Computed values

Crystal	Symmetry	Functional	Remark	B_0 [GPa]
tetragonal Ba2Au4ZnGe3	P-4m2, tetragonal	PET-OMat-S (machine-learned potential)	-	61
orthorhombic MgZn3O4	Pmmm, orthorhombic	PBEsol	-	181
BaAgHgGa3	P63/mmc	HSE06	-	50
monoclinic Ti4CO5	C2/m, monoclinic	MACE-MPA-0 (machine-learned potential)	-	145
orthorhombic HfZr7N8O4	Imm2, orthorhombic	PBEsol	doubtful: it relaxed to a cell whose proportions differ from the given one's by over 8%	158
CaPdAl2Ge	Fmm2	PBEsol	-	87
Zr2WVC4	R3m	PBEsol	-	287
orthorhombic Zr5In	Cmmm, orthorhombic	PBEsol	-	102